1. β-Si3N4(0001) with 6.0 NH2 and 6.0 NH per nm², band of the umbrella of CH3 bonded to C (mixed with the wag of CH2 bonded to C and N; 4 modes per cell) at the reacting site after the step N-H* + Hf(NEtMe)4 → N-Hf(NEtMe)3* + HNEtMe, 1.5 nm² cell: r2SCAN+rVV10 (remark: not checked against measurements; the product may have lower forms) infrared intensity (per cell, field normal to the surface) 11 km/mol
2. cubic cadmium telluride (space group F$\bar{4}$3m), CTB on (111), rotational twin, periodic images 34 Å apart: r2SCAN (remark: not checked against measurements; a shift away from the gap comes only from the repetition) calculated band gap narrowing -0.004 eV, valence band edge relative to the perfect crystal's 0.002 eV, conduction band edge relative to the perfect crystal's 0.006 eV
3. aluminum antimonide, F on the Sb site ($\mathrm{F_{Sb}}$): HSE06 distance from the F atom to its nearest neighbour, Al (charge +2) 1.92 Å, displacement of the F atom from the lattice site (charge +2) 1.12 Å, distance from the F atom to its nearest neighbour, Al (charge 0) 1.90 Å, displacement of the F atom from the lattice site (charge 0) 1.37 Å, distance from the F atom to its nearest neighbour, Al (charge -2) 1.80 Å, displacement of the F atom from the lattice site (charge -2) 1.33 Å
4. Br in place of one Al atom 4.1 Å below the Al/Co-terminated CoAl(110) surface: rev-vdW-DF2 (remark: this method missed its lab check on pure metals) substitution energy (Br taken from gaseous HBr minus ½ H2, Al returned to solid Al) 5.32 eV
5. hydroxylated α-Al2O3(0001), with 15.3 bridging OH per nm², reaction O-H* + AlMe2(OiPr) → O-AlMe(OiPr)* + CH4 (first ligand exchange), 1.37 nm² cell: RPBE//r2SCAN+rVV10 (remark: not checked against measurements) adsorption energy before reaction (negative if bound) -0.61 eV, reaction energy (from the separated reactants to the separated products) -1.60 eV, reaction energy (from the separated reactants to the separated products, at the best site found) -1.90 eV, reaction energy (from the separated reactants to the adsorbed products, before desorption) -1.53 eV, desorption energy of the gaseous product -0.07 eV
6. a-SiO$_2$ (4.1 Si-CH$_3$/nm²), etch step (*O)2Si(CH3)2 + HF(g) + NH3(g) → (*O)2SiF(CH3) + CH4(g) + NH3(g) (HF replacing CH3, with NH3 as the proton's relay), at the Si atom initially bonded to two O (1.64, 1.65 Å) and two C (1.84, 1.85 Å), 1.84 Å bond cleaved, 1.45 nm² surface cell: r2SCAN+rVV10 (remark: not checked against measurements; one patch of a glass that a learned potential made; one site of one small amorphous model) co-adsorption energy of both molecules before reaction (negative if bound) -1.14 eV, reaction energy (from the separated reactants to the separated products, at the best site found) -2.34 eV
7. Pca2₁ ZrO$_2$ with Lu on 3.12% and Ta on 3.12% of the cation sites, zero stress, one Zr$_{30}$LuTaO$_{64}$ SQS supercell, coherent switching, oxygen moving across the cation planes, Pbcm pathway: LDA (remark: not checked against measurements) switching barrier 132.7 meV per formula unit, energy of the reversed state relative to the start, with the dopants left in place 0.0 meV per formula unit, spontaneous polarization (half the charge switched along c) 66.2 μC/cm²
8. gas-phase dissociative ionization e⁻ + Ru(Me-amd)(CO) → Ru(Me-amd)⁺ + CO + 2 e⁻, Me-amd: N,N'-dimethylacetamidinato: ωB97M-V//ωB97X-D3(BJ) (remark: not checked against measurements; far from the other functionals) thermochemical threshold energy at 0 K 8.10 eV